Simulation summary

formula & symmetry & case & theory & remark & formation energy [eV per atom] \\
\hline
orthorhombic GaAlNP & Pmn2$_1$ & - & DFT (PBEsol) & - & -0.47 \\
Ti2WMoSi4 & Pmm2 & - & LAK & doubtful: it includes the strain energy of another functional's geometry & -0.23 \\
Hf$_2$ZrSnSe$_8$ & - & ultrathin sheet & DFT (r2SCAN) & - & -1.23 \\
orthorhombic AgMgZn & Cmcm & - & PET-OMAD-S (machine-learned potential) & - & -0.01 \\
monoclinic PdTaNbS$_6$ & Cm & ultrathin sheet, 1 layer & rev-vdW-DF2 & - & -0.91 \\
orthorhombic TiHf$_2$NbO$_8$ & Pmmm & - & DFT (PBEsol) & - & -3.14 \\
orthorhombic ordered NaAuTe$_{0.5}$Se$_{0.5}$ & Amm2 & - & DFT (PBE) & - & -0.52 \\
monoclinic ordered MoAs$_{0.5}$P$_{1.5}$ & Cm & - & optB88-vdW & doubtful: it includes the strain energy of another functional's geometry & -0.36 \\